PdCo [R-3m], biaxially strained by -0.75% in the (10-10) plane / PBEsol / a-axis lattice constant 2.655 Å / unit-cell edge length c 12.58 Å / density ρ 10.80 g/cm³ / average nearest-neighbor distance 2.594 Å / shortest Co–X distance (X in the first shell) 2.594 Å / longest Co bond length in the first coordination shell 2.655 Å